With r²SCAN, we obtain for the 9 non-hydroxyl O atoms (those within 4 Å of the defect) at interstitial H (charge +1; as a hydroxyl; nearest metals Zn at 2.4 Å, In at 2.5 Å, Zn at 2.6 Å, Ga at 3.3 Å and Ga at 3.7 Å) in amorphous InGaZnO4 of low density (4.75 g/cm³) (remark: not checked against measurements; a learned potential made the glass; without the cell's charged background, about 0.2 eV higher per unit of positive charge) a site-averaged initial-state O 1s CLBE shift relative to the same sites without the defect of 0.25 eV.

Calculations on the 12 O atoms (those within 4 Å of the defect) at an O vacancy holding one H (charge +1; as H on metal; the missing O was bonded to 1 In and 2 Ga; nearest metals In at 1.9 Å, Ga at 2.4 Å, Ga at 2.7 Å, Zn at 3.2 Å and Zn at 3.3 Å) in amorphous In-Ga-Zn oxide (In:Ga:Zn = 2:1:1) with r²SCAN (remark: not checked against measurements; a learned potential made the glass; without the cell's charged background, about 0.2 eV higher per unit of positive charge) yield a site-averaged initial-state O 1s CLBE shift relative to the same sites without the defect of -0.04 eV.

With r²SCAN, we obtain for the 12 non-hydroxyl O atoms (those within 4 Å of the defect) at interstitial H (charge +1; as a hydroxyl; nearest metals In at 2.6 Å, Zn at 2.6 Å, In at 2.6 Å, In at 2.6 Å and In at 2.7 Å) in amorphous In-Ga-Zn-O (In:Ga:Zn = 5:1:3) (remark: not checked against measurements; a learned potential made the glass; without the cell's charged background, about 0.2 eV higher per unit of positive charge) a site-averaged initial-state O 1s CLBE shift relative to the same sites without the defect of 0.12 eV.

Calculations on the 10 non-hydroxyl O atoms (those within 4 Å of the defect) at interstitial H (charge -1; as a hydroxyl; nearest metals Ga at 2.5 Å, In at 2.7 Å, Ga at 2.8 Å, In at 3.0 Å and Zn at 3.1 Å) in amorphous In-Ga-Zn-O (In:Ga:Zn = 1:1:2) with r²SCAN (remark: not checked against measurements; a learned potential made the glass; the structure isn't a minimum in HSE06; metals trap two of the electrons, and in HSE06 such forms are almost never as stable as charge +1; includes a lasting rearrangement of the glass; without the cell's charged background, about 0.2 eV higher per unit of positive charge) yield a site-averaged initial-state O 1s CLBE shift relative to the same sites without the defect of 0.14 eV.

Calculations on the 11 non-hydroxyl O atoms (those within 4 Å of the defect) at interstitial H (charge +1; as a hydroxyl; nearest metals Zn at 2.3 Å, Zn at 2.4 Å, Zn at 2.4 Å, In at 2.5 Å and Ga at 3.0 Å) in amorphous In-Ga-Zn-O (In:Ga:Zn = 4:2:3) with r²SCAN (remark: not checked against measurements; a learned potential made the glass; without the cell's charged background, about 0.2 eV higher per unit of positive charge) yield a site-averaged initial-state O 1s CLBE shift relative to the same sites without the defect of 0.12 eV.

Calculations on the 12 O atoms (those within 4 Å of the defect) at an O vacancy (charge +2; the missing O was bonded to 2 In and 2 Zn; nearest metals Zn at 1.8 Å, Zn at 2.4 Å, In at 2.6 Å, Zn at 2.6 Å and In at 2.7 Å) in a-InZnO (In:Zn = 1:3) with r²SCAN (remark: not checked against measurements; a learned potential made the glass; without the cell's charged background, about 0.2 eV higher per unit of positive charge) yield a site-averaged initial-state O 1s CLBE shift relative to the same sites without the defect of 0.12 eV.

Calculations on the 10 non-hydroxyl O atoms (those within 4 Å of the defect) at interstitial H (charge +1; as a hydroxyl; nearest metals Zn at 2.4 Å, In at 2.4 Å, Zn at 2.5 Å, Zn at 2.7 Å and Zn at 2.7 Å) in amorphous In-Ga-Zn-O (In:Ga:Zn = 1:3:2) with r²SCAN (remark: not checked against measurements; a learned potential made the glass; without the cell's charged background, about 0.2 eV higher per unit of positive charge) yield a site-averaged initial-state O 1s CLBE shift relative to the same sites without the defect of 0.21 eV.

Calculations on the 14 O atoms (those within 4 Å of the defect) at an O vacancy holding one H (charge -1; as H on metal; the missing O was bonded to 3 Ga; nearest metals Ga at 2.1 Å, Ga at 2.2 Å, Ga at 2.3 Å, Ga at 3.1 Å and Ga at 3.7 Å) in a-InGaO (In:Ga = 1:5) with r²SCAN (remark: not checked against measurements; a learned potential made the glass; metals trap two of the electrons, and in HSE06 such forms are almost never as stable as charge +1; includes a lasting rearrangement of the glass; without the cell's charged background, about 0.2 eV higher per unit of positive charge) yield a site-averaged initial-state O 1s CLBE shift relative to the same sites without the defect of -0.05 eV.

Calculations on the 12 O atoms (those within 4 Å of the defect) at an O vacancy (charge +2; the missing O was bonded to 1 In and 2 Ga; nearest metals Ga at 2.0 Å, In at 2.4 Å, Ga at 2.6 Å, Zn at 2.6 Å and In at 3.2 Å) in amorphous In-Ga-Zn-O (In:Ga:Zn = 1:2:1) with r²SCAN (remark: not checked against measurements; a learned potential made the glass; includes a lasting rearrangement of the glass; without the cell's charged background, about 0.2 eV higher per unit of positive charge) yield a site-averaged initial-state O 1s CLBE shift relative to the same sites without the defect of 0.07 eV.